Calculated properties

Task: estimate the LDA on r2SCAN+rVV10 geometries result for a wurtzite-phase AlN(0001) layer between two platinum (001) contacts held at the same potential (idealized single-domain stack with sharp interfaces, film of 8 cation planes, its in-plane lattice imposed on cubic close-packed Pt) (remark: the same calculation in HSE06 missed its lab check).
Answer: electron barrier height for polarization directed away from the interface 3.05 eV, conduction-band offset from the electrode Fermi level (P toward the interface) 3.17 eV, hole Schottky barrier height with polarization pointing away from the interface 1.28 eV and Φp (P pointing toward the interface) 1.16 eV

Q: What does HSE06 band edges on the r2SCAN+rVV10 line-up give for a (001)-oriented SrRuO3/P4mm-PbTiO3/SrRuO3 heterostructure with SrO-terminated electrodes under short-circuit boundary conditions (13 cation planes thick, ending in TiO2, cubic perovskite SrRuO3 strained to fit the film, abrupt single-domain model, polarity named as it started) (remark: this method missed its lab check; the film lost most of its polarization as it relaxed; sensitive to spin)?
A: The electron barrier height for polarization directed away from the interface is 1.51 eV, the conduction-band offset from the electrode Fermi level (P toward the interface) is 0.97 eV, the hole Schottky barrier height with polarization pointing away from the interface is 1.25 eV and the Φp (P pointing toward the interface) is 1.79 eV.

Task: estimate the PBEsol on r2SCAN+rVV10 geometries result for a zero-bias junction of w-AlN(0001) with Ni-terminated NiAl(001) on both sides (8-cation-layer film, NiAl electrodes (CsCl structure) strained to the film's lattice, monodomain, sharp interfaces) (remark: the same calculation in HSE06 missed its lab check; the electrode is strained by up to 6.0%).
Answer: electron barrier height for polarization directed away from the interface 2.88 eV, conduction-band offset from the electrode Fermi level (P toward the interface) 2.32 eV, hole Schottky barrier height with polarization pointing away from the interface 1.32 eV and Φp (P pointing toward the interface) 1.88 eV

Task: estimate the RPBE on r2SCAN+rVV10 geometries result for ferroelectric orthorhombic (Pca2_1) Hf0.5Zr0.5O2(001) sandwiched between short-circuited Ni(001) electrodes (ferroelectric: ordered alloy, 8 cation layers, single domain, electrodes: FCC Ni strained to the ferroelectric, interfaces: abrupt, polarization reference: cubic fluorite) (remark: the same calculation in HSE06 missed its lab check).
Answer: electron barrier height for polarization directed away from the interface 1.87 eV, conduction-band offset from the electrode Fermi level (P toward the interface) 2.04 eV, hole Schottky barrier height with polarization pointing away from the interface 2.28 eV and Φp (P pointing toward the interface) 2.11 eV

Q: What does PBEsol with a finer k-mesh on r2SCAN+rVV10 geometries give for a zero-bias junction of w-ZnO(0001) with Si-terminated CoSi2(111) on both sides (8 cation layers thick, fluorite-structure CoSi2 strained to match the film, single domain with abrupt interfaces) (remark: the same calculation in HSE06 missed its lab check; an electrode reconstructed; carriers spilled into the film in r2SCAN+rVV10, so barriers and fields reflect a pinned band edge, not the interface)?
A: The electron barrier height for polarization directed away from the interface is -1.18 eV, the conduction-band offset from the electrode Fermi level (P toward the interface) is -0.29 eV, the hole Schottky barrier height with polarization pointing away from the interface is 1.88 eV and the Φp (P pointing toward the interface) is 1.00 eV.

Q: What does HSE06 band edges on the r2SCAN+rVV10 line-up give for a (001)-oriented SrRuO3/P4mm-BaTiO3/SrRuO3 heterostructure with SrO-terminated electrodes under short-circuit boundary conditions (17 cation-containing layers, TiO2 facing the electrodes, film at -1% equibiaxial strain, cubic SrRuO3 perovskite strained into registry with it, atomically abrupt, monodomain) (remark: this method missed its lab check; sensitive to spin; a band edge is near the Fermi level in r2SCAN+rVV10, so carriers may spill into the film)?
A: The electron barrier height for polarization directed away from the interface is 1.65 eV, the conduction-band offset from the electrode Fermi level (P toward the interface) is 0.65 eV, the hole Schottky barrier height with polarization pointing away from the interface is 1.71 eV and the Φp (P pointing toward the interface) is 2.70 eV.

Task: estimate the TASK on r2SCAN+rVV10 geometries result for a shorted capacitor of wurtzite Al0.67Sc0.33N (0001) on Ti-ended TiN(111) and under Ru(0001) (8 cation planes thick, ordered alloy with zigzag chains of the rarer cation, rock-salt TiN and hcp Ru strained to fit the film, abrupt single-domain model, polarized toward the top interface) (remark: the same calculation in HSE06 missed its lab check; the bottom electrode is strained by up to 5.6%).
Answer: electron barrier height for polarization directed away from the interface 0.94 eV, conduction-band offset from the electrode Fermi level (P toward the interface) 2.02 eV, hole Schottky barrier height with polarization pointing away from the interface 3.06 eV and Φp (P pointing toward the interface) 1.98 eV

Q: What does r2SCAN+rVV10 give for a wurtzite-phase Al0.67Sc0.33N(0001) layer between two platinum (111) contacts held at the same potential (8 cation planes thick, ordered alloy with zigzag chains of the rarer cation, fcc Pt strained to fit the film, abrupt single-domain model, with Si in place of all the outermost cations at its top interface, polarized toward the top interface) (remark: the same calculation in HSE06 missed its lab check; an electrode reconstructed)?
A: The electron barrier height for polarization directed away from the interface is 1.71 eV, the conduction-band offset from the electrode Fermi level (P toward the interface) is 2.45 eV, the hole Schottky barrier height with polarization pointing away from the interface is 1.52 eV and the Φp (P pointing toward the interface) is 0.79 eV.

Q: What does PBEsol on r2SCAN+rVV10 geometries give for a wurtzite-phase Al0.67Sc0.33N(0001) layer between two molybdenum (110) contacts held at the same potential (8 cation planes thick, ordered alloy with zigzag chains of the rarer cation, bcc Mo strained to fit the film, abrupt single-domain model, with 2/3 N added for each outermost cation at its top interface, polarized away from the top interface) (remark: the same calculation in HSE06 missed its lab check; an electrode reconstructed)?
A: The electron barrier height for polarization directed away from the interface is 1.47 eV, the conduction-band offset from the electrode Fermi level (P toward the interface) is 1.10 eV, the hole Schottky barrier height with polarization pointing away from the interface is 1.26 eV and the Φp (P pointing toward the interface) is 1.64 eV.

Q: What does RPBE on r2SCAN+rVV10 geometries give for a metal–ferroelectric–metal stack (P4mm PbTiO3 (001) film, VN (001) electrodes, short-circuited) (17 cation planes thick, ending in PbO, rock-salt VN strained to fit the film, abrupt single-domain model) (remark: the same calculation in HSE06 missed its lab check; the electrode is strained by up to 5.3%; carriers spilled into the film in r2SCAN+rVV10, so barriers and fields reflect a pinned band edge, not the interface)?
A: The electron barrier height for polarization directed away from the interface is -0.10 eV, the conduction-band offset from the electrode Fermi level (P toward the interface) is -0.04 eV, the hole Schottky barrier height with polarization pointing away from the interface is 1.90 eV and the Φp (P pointing toward the interface) is 1.83 eV.

Task: estimate the PBEsol on r2SCAN+rVV10 geometries result for a shorted capacitor of polar (Pca21) Hf0.5Zr0.5O2 (001) between Mo(110) electrodes (8 cation planes thick, ordered alloy, bcc Mo strained to fit the film, abrupt single-domain model, polarization counted from cubic fluorite, with 1/6 O added for each outermost cation at its top interface, polarized away from the top interface) (remark: the same calculation in HSE06 missed its lab check).
Answer: electron barrier height for polarization directed away from the interface 1.22 eV, conduction-band offset from the electrode Fermi level (P toward the interface) 1.29 eV, hole Schottky barrier height with polarization pointing away from the interface 2.81 eV and Φp (P pointing toward the interface) 2.74 eV

Q: What does LDA on r2SCAN+rVV10 geometries give for a shorted capacitor of wurtzite Al0.75Sc0.25N (0001) between Hf(0001) electrodes (8 cation planes thick, ordered alloy with zigzag chains of the rarer cation, hcp Hf strained to fit the film, single domain) (remark: the same calculation in HSE06 missed its lab check; an interface reacted)?
A: The electron barrier height for polarization directed away from the interface is 0.75 eV, the conduction-band offset from the electrode Fermi level (P toward the interface) is 1.44 eV, the hole Schottky barrier height with polarization pointing away from the interface is 2.83 eV and the Φp (P pointing toward the interface) is 2.14 eV.

Task: estimate the r2SCAN+rVV10 result for a shorted capacitor of polar (Pca21) HfO2 (001) between N-ended NbN(111) electrodes (8 cation planes thick, rock-salt NbN strained to fit the film, abrupt single-domain model, polarization counted from cubic fluorite) (remark: the same calculation in HSE06 missed its lab check; an electrode reconstructed).
Answer: electron barrier height for polarization directed away from the interface 3.06 eV, conduction-band offset from the electrode Fermi level (P toward the interface) 4.09 eV, hole Schottky barrier height with polarization pointing away from the interface 2.01 eV and Φp (P pointing toward the interface) 0.99 eV

Task: estimate the LDA on r2SCAN+rVV10 geometries result for a shorted capacitor of wurtzite GaN (0001) between Cu(111) electrodes (8 cation planes thick, fcc Cu strained to fit the film, abrupt single-domain model) (remark: the same calculation in HSE06 missed its lab check; in GaN, electron barriers came out too high and hole barriers too low).
Answer: electron barrier height for polarization directed away from the interface 0.89 eV, conduction-band offset from the electrode Fermi level (P toward the interface) 0.95 eV, hole Schottky barrier height with polarization pointing away from the interface 1.08 eV and Φp (P pointing toward the interface) 1.02 eV

Q: What does spin-polarized r2SCAN+rVV10 on geometries relaxed without spin give for tetragonal (P4mm) KNbO3(001) sandwiched between short-circuited Pd(001) electrodes (17 cation planes thick, ending in KO, fcc Pd strained to fit the film, abrupt single-domain model) (remark: the same calculation in HSE06 missed its lab check)?
A: The electron barrier height for polarization directed away from the interface is 1.56 eV, the conduction-band offset from the electrode Fermi level (P toward the interface) is 0.74 eV, the hole Schottky barrier height with polarization pointing away from the interface is 0.42 eV and the Φp (P pointing toward the interface) is 1.24 eV.

Q: What does PBEsol on r2SCAN+rVV10 geometries give for a shorted FeCAP made of (111)-oriented Pca21 HfO2 and (0001)-oriented, molybdenum-terminated MoN electrodes (thickness 6 cation planes, NiAs-structured MoN strained in plane to the ferroelectric, atomically sharp interfaces, monodomain, polarization with respect to the cubic fluorite phase) (remark: the same calculation in HSE06 missed its lab check; the electrode is strained by up to 5.9%)?
A: The electron barrier height for polarization directed away from the interface is 1.44 eV, the conduction-band offset from the electrode Fermi level (P toward the interface) is 1.34 eV, the hole Schottky barrier height with polarization pointing away from the interface is 2.92 eV and the Φp (P pointing toward the interface) is 3.02 eV.

Task: estimate the RPBE on r2SCAN+rVV10 geometries result for tetragonal (P4mm) BaTiO3(001) sandwiched between short-circuited Pt(001) electrodes (16 cation planes thick, ending in TiO2 below and BaO above, fcc Pt strained to fit the film, abrupt single-domain model, polarized toward the top interface) (remark: the same calculation in HSE06 missed its lab check).
Answer: electron barrier height for polarization directed away from the interface 0.37 eV, conduction-band offset from the electrode Fermi level (P toward the interface) 0.90 eV, hole Schottky barrier height with polarization pointing away from the interface 1.55 eV and Φp (P pointing toward the interface) 1.02 eV

Q: What does TASK on r2SCAN+rVV10 geometries give for a short-circuited Ag(111)/HfO2(001)/Ag(111) capacitor with a polar Pca2_1 film (MFM stack with abrupt interfaces, single-domain FE of 8 cation layers, FCC silver strained to the FE lattice, P counted from nonpolar cubic fluorite) (remark: the same calculation in HSE06 missed its lab check)?
A: The electron barrier height for polarization directed away from the interface is 3.08 eV, the conduction-band offset from the electrode Fermi level (P toward the interface) is 2.71 eV, the hole Schottky barrier height with polarization pointing away from the interface is 2.74 eV and the Φp (P pointing toward the interface) is 3.11 eV.

Task: estimate the HSE06 band edges on the r2SCAN+rVV10 line-up result for (0001)-oriented wurtzite-type AlN between Hf(0001) electrodes at zero bias (8 cation planes thick, hcp Hf strained to fit the film, single domain) (remark: this method missed its lab check; an interface reacted).
Answer: electron barrier height for polarization directed away from the interface 2.48 eV, conduction-band offset from the electrode Fermi level (P toward the interface) 2.89 eV, hole Schottky barrier height with polarization pointing away from the interface 3.20 eV and Φp (P pointing toward the interface) 2.79 eV

Q: What does PBEsol on r2SCAN+rVV10 geometries give for a zero-bias junction of w-Al0.67Sc0.33N(0001) with C-terminated TiC(111) on both sides (single-domain film of 8 cation layers, zigzag-chain ordering of the minority cation, NaCl-type TiC coherently strained to the film) (remark: the same calculation in HSE06 missed its lab check; the electrode is strained by up to 7.1%; an electrode reconstructed; an interface reacted; a band edge is near the Fermi level in r2SCAN+rVV10, so carriers may spill into the film)?
A: The electron barrier height for polarization directed away from the interface is 2.47 eV, the conduction-band offset from the electrode Fermi level (P toward the interface) is 1.11 eV, the hole Schottky barrier height with polarization pointing away from the interface is -0.06 eV and the Φp (P pointing toward the interface) is 1.30 eV.

Q: What does r2SCAN+rVV10 give for a shorted capacitor of tetragonal (P4mm) PbZr0.5Ti0.5O3 (001) between NbO2-ended SrNbO3(001) electrodes (17 cation planes thick, ending in PbO, ordered alloy, cubic perovskite SrNbO3 strained to fit the film, abrupt single-domain model) (remark: the same calculation in HSE06 missed its lab check; sensitive to spin; carriers spilled into the film in r2SCAN+rVV10, so barriers and fields reflect a pinned band edge, not the interface)?
A: The electron barrier height for polarization directed away from the interface is 0.11 eV, the conduction-band offset from the electrode Fermi level (P toward the interface) is -0.36 eV, the hole Schottky barrier height with polarization pointing away from the interface is 2.70 eV and the Φp (P pointing toward the interface) is 3.17 eV.

Task: estimate the RPBE on r2SCAN+rVV10 geometries result for a shorted capacitor of tetragonal (P4mm) BaTiO3 (001) between Rh(001) electrodes (16 cation planes thick, ending in TiO2 below and BaO above, fcc Rh strained to fit the film, abrupt single-domain model, polarized toward the top interface, reached by spontaneous reversal from the opposite polarity) (remark: the same calculation in HSE06 missed its lab check).
Answer: electron barrier height for polarization directed away from the interface 0.39 eV, conduction-band offset from the electrode Fermi level (P toward the interface) 0.67 eV, hole Schottky barrier height with polarization pointing away from the interface 1.53 eV and Φp (P pointing toward the interface) 1.25 eV

Q: What does LDA on r2SCAN+rVV10 geometries give for a NiAl(001)/BaTiO3(001)/NiAl(001) capacitor (P4mm film, Ni-terminated electrodes) under short-circuit boundary conditions (16 cation planes thick, ending in TiO2 below and BaO above, CsCl-type NiAl strained to fit the film, abrupt single-domain model, polarized toward the top interface) (remark: the same calculation in HSE06 missed its lab check; a band edge is near the Fermi level in r2SCAN+rVV10, so carriers may spill into the film)?
A: The electron barrier height for polarization directed away from the interface is 0.15 eV, the conduction-band offset from the electrode Fermi level (P toward the interface) is 0.09 eV, the hole Schottky barrier height with polarization pointing away from the interface is 1.62 eV and the Φp (P pointing toward the interface) is 1.69 eV.

Task: estimate the spin-polarized r2SCAN+rVV10 on geometries relaxed without spin result for a shorted capacitor of polar (Pca21) Hf0.5Zr0.5O2 (001) between Mo-ended MoN(0001) electrodes (8 cation planes thick, ordered alloy, NiAs-type MoN strained to fit the film, abrupt single-domain model, polarization counted from cubic fluorite) (remark: the same calculation in HSE06 missed its lab check; the electrode is strained by up to 8.1%).
Answer: electron barrier height for polarization directed away from the interface 1.36 eV, conduction-band offset from the electrode Fermi level (P toward the interface) 2.03 eV, hole Schottky barrier height with polarization pointing away from the interface 3.26 eV and Φp (P pointing toward the interface) 2.59 eV